DFT results

| formula | space group | case | functional | remark | calculated bandgap energy [eV] | experimental value |
|---|---|---|---|---|---|---|
| HfTi5W2Zn4 | I4/mmm | - | HSEsol | - | 0.0 | - |
| LaAu2Si2 | I4/mmm | - | SOGGA | - | 0.0 | - |
| BaPdTe | F-43m | - | HSE06 | - | 1.5 | - |
| tantalum pentoxide | Pmmn | uniaxial [010] strain of +1.5% | MN15 | - | 5.5 | unstrained Ta2O5 (orthorhombic): band gap = 4.1 eV |
| MoCu2 | P6/mmm | - | rSCAN | - | 0.0 | - |
| Ti3ZnN2 | P6_3/mmc | - | SG4 | - | 0.0 | - |
| aluminum selenide | R-3c | - | PBEsol+SOC | - | 1.1 | Al2Se3 (wurtzite, P63mc): band gap = 3.1 eV (298 K) |
| rhombohedral lanthanum ferrite | R-3c | uniaxial [0001] strain of -1% | HSE06 | doubtful | 1.9 | - |